Computed values

At the r2SCAN level, an O vacancy with added H and OH near the interface of SiO2 on Si(001) (model 3) (5.6 Å into the amorphous SiO2 from interface 1) (remark: one site in one model; a lower structure may be missing; not checked against measurements) shows a binding energy (positive if bound) relative to a free H atom and a free OH radical (charge 0 before and after) of 7.63 eV, a binding energy (positive if bound) relative to a free H atom and a free OH radical (Fermi level at the VBM of Si) of 7.63 eV, a binding energy (positive if bound) relative to a free H atom and a free OH radical (Fermi level at mid-gap of Si) of 7.63 eV and a binding energy (positive if bound) relative to a free H atom and a free OH radical (Fermi level at the CBM of Si) of 7.63 eV.
At the HSE06 level, an O vacancy with added H and OH near the interface of SiO2 on Si0.75Ge0.25(001) strained to Si (0.3 Å into the Si0.75Ge0.25 from interface 1) (remark: one site in one model; a lower structure may be missing; not checked against measurements) shows a binding energy (positive if bound) relative to a free H atom and a free OH radical (charge 0 before and after) of 6.38 eV, a binding energy (positive if bound) relative to a free H atom and a free OH radical (Fermi level at the VBM of Si0.75Ge0.25) of 6.38 eV, a binding energy (positive if bound) relative to a free H atom and a free OH radical (Fermi level at mid-gap of Si0.75Ge0.25) of 6.38 eV and a binding energy (positive if bound) relative to a free H atom and a free OH radical (Fermi level at the CBM of Si0.75Ge0.25) of 6.38 eV.